DFT results

[r²SCAN] La2Ni2In (space group P4/mbm): average QTAIM charge of La = 1.26 e, average QTAIM charge of Ni = -0.94 e, average QTAIM charge of In = -0.64 e